ωB97X-D3(BJ) gives the vapor-phase exchange reaction of Ti(CH3)Cl3 with SiH3N(CH3)2 yielding Ti(N(CH3)2)Cl3 and SiH3CH3 a length of the newly formed Ti–N bond in the first product of 1.81 Å, a Mayer bond order of the first product's new titanium–nitrogen bond of 1.24, a Hirshfeld charge of Ti in the first product of 0.43 e, a length of the newly formed Si–C bond in the second product of 1.87 Å, a MBO of the newly formed Si–C bond in product 2 of 1.10 and a Hirshfeld charge on Si in the second product of 0.31 e.